Simulation summary

When rhombohedral TiAlCu₃ in R3m is calculated with PBEsol, the net magnetization is 0.04 μB/atom.

We ran PBEsol+SOC on the (001) surface of orthorhombic europium(II) hydride in Pnma (10.4 Å slab) and found that its net magnetization is 2.32 μB/atom.

We ran PBEsol on a (100) film of Rh3Sn4 (about 12 Å thick, with Co for the outermost Rh) and found that its net magnetization is 0.10 μB/atom.

When the (110) surface of tetragonal Ni₃Cu in P4/mmm (3.5 Å slab) is calculated with r2SCAN+SOC, the net magnetization is 0.52 μB/atom.

We ran PBEsol on cubic Rh₄Co₄Hg₄Al₃Ga in P4̄3m and found that its net magnetization is 0.05 μB/atom.

We ran r2SCAN on the (100) surface of NpAsTe in P4/nmm (4.1 Å film) and found that its net magnetization is 1.29 μB/atom.

When the (110) surface of cubic FeRhCoGa in F4̄3m (4.1 Å slab) is calculated with r2SCAN, the net magnetization is 1.34 μB/atom.

When the (100) surface of monoclinic Cu₂Ru₃O₈ in C2/m (4.7 Å slab) is calculated with PBEsol, the net magnetization is 0.07 μB/atom.